With DFT-PBEsol, we obtain for MgZn2SeTe2 (space group P3m1) a ΘD (elastic) of 218.6 K.
Calculations on K3CsS2 (space group P-4m2) with vdW-DF-C09 yield a ΘD (elastic) of 171.6 K.
With DFT-PBEsol, we obtain for TiRaLi2Se4 (space group I-42m) a ΘD (elastic) of 188.7 K.
With DFT-PBEsol, we obtain for L12 Pt3Co a ΘD (elastic) of 325.0 K.
With DFT-r2SCAN, we obtain for SnKS2 (space group R-3m) a ΘD (elastic) of 238.8 K.
With PET-OMat-S (machine-learned potential), we obtain for CoCuCl3Br (space group P1) a ΘD (elastic) of 132.8 K.
Calculations on Co2VHf3Ge3 (space group Amm2) with DFT-r2SCAN yield a ΘD (elastic) of 366.5 K.
With PET-MAD-S 1.6+D3(BJ) (machine-learned potential), we obtain for Ge3Si3N8 (space group C2) a ΘD (elastic) of 804.0 K.
With DFT-r2SCAN, we obtain for CdZn4La6Si (space group Cmmm) a ΘD (elastic) of 221.4 K.
Calculations on CuCrV2 (space group P4/mmm) with DFT-HSE06 yield a ΘD (elastic) of 464.7 K.
Calculations on Na2MgHgF6 (space group R3) (R3 order with 77% unlike pairs) with PET-MAD-S 1.6 (machine-learned potential) yield a ΘD (elastic) of 302.2 K.
Calculations on Al3GaP3As (space group R3m) (fixed GaAl3P3Sb cell) with DFT (LDA) yield a ΘD (elastic) of 464.5 K.
With DFT-PBEsol, we obtain for CaRb2F2I2 (space group I4/mmm) a ΘD (elastic) of 190.3 K.
Calculations on AlSc2Sb (space group Cmcm) (fixed Sc2SnSb cell) with DFT-PBEsol yield a ΘD (elastic) of 306.9 K.
With DFT-r2SCAN, we obtain for WN2 (space group R-3m) a ΘD (elastic) of 368.4 K.
Calculations on LuLiS2 (space group R-3m) with DFT-PBEsol yield a ΘD (elastic) of 320.3 K.
Calculations on KHI2 (space group R-3m) with AM05 yield a ΘD (elastic) of 66.42 K.
Calculations on WSi (space group P4/nmm) with DFT-PBEsol yield a ΘD (elastic) of 504.8 K.
Calculations on AlIn4P3Sb2 (space group Imm2) with PET-MAD-S 1.6 (machine-learned potential) yield a ΘD (elastic) of 258.3 K.
Calculations on CaLaNi2Si4 (space group Amm2) with DFT-r2SCAN yield a ΘD (elastic) of 463.3 K.
With DFT-r2SCAN, we obtain for Be2Mg3Se2Te3 (space group Imm2) a ΘD (elastic) of 253.2 K.
Calculations on V2RhNi (space group P4/mmm) with DFT-PBEsol yield a ΘD (elastic) of 452.5 K.
Calculations on AlNaSe2 (space group P-3m1) with DFT (LDA) yield a ΘD (elastic) of 339.2 K.
Calculations on Ru3In2B2 (space group Cmmm) with DFT-PBEsol yield a ΘD (elastic) of 368.4 K.